Within DFT-PBEsol, the (100) surface of Zn2In3 [P4/mbm] (3.6 Å film) is found to have an electron work function of 3.88 eV.
Within mTASK, the (010) surface of Sc6O5 [C2/m] (14.1 Å film) is found to have an electron work function of 2.24 eV.